DFT results

* Pt3NiLa3 (No. 44): DFT (r2SCAN) number of electrons in occupied 5d states per La atom 2.1, barycentre of the filled part of the La 5d band referenced to the Fermi energy -2.74 eV, number of electrons in occupied 4f states per La atom 0.2, barycentre of the filled part of the La 4f band referenced to the Fermi energy -2.37 eV, number of electrons in occupied 3d states per Ni atom 8.9, barycentre of the filled part of the Ni 3d band referenced to the Fermi energy -1.65 eV
* CuFe2Ge2 (No. 51): DFT (r2SCAN) number of electrons in occupied 3d states per Fe atom 6.9, barycentre of the filled part of the Fe 3d band referenced to the Fermi energy -2.51 eV, number of electrons in occupied 3d states per Cu atom 9.7, barycentre of the filled part of the Cu 3d band referenced to the Fermi energy -3.25 eV, number of electrons in occupied 4s states per Ge atom 1.5, barycentre of the filled part of the Ge 4s band referenced to the Fermi energy -9.18 eV